Computed values

Q: What does r2SCAN+rVV10 shifted to the HSE06 gap give for GdK3Br3Cl3 (R3)?
A: The refractive index for 589 nm light polarised normal to the c axis is 1.61 and the refractive index along the c axis at 589 nm is 1.60.

Q: What does r2SCAN+U shifted to the HSE06 gap give for FeLa2SbO7 (Imma)?
A: The RI at 589 nm (along a) is 2.16, the index of refraction for b-polarized light (589 nm) is 2.08 and the refractive index along the c axis at 589 nm is 2.10.

Task: estimate the r2SCAN shifted to the HSE06 gap result for Tc4Si7 (P-4c2).
Answer: refractive index for 589 nm light polarised normal to the c axis 5.65 and refractive index along the c axis at 589 nm 6.14

Task: estimate the r2SCAN shifted to the HSE06 gap+SOC result for BiLaO2Se (P2_1/m).
Answer: RI at 589 nm (along a) 2.77, index of refraction for b-polarized light (589 nm) 2.78 and n(589 nm, E ⊥ ab) 2.91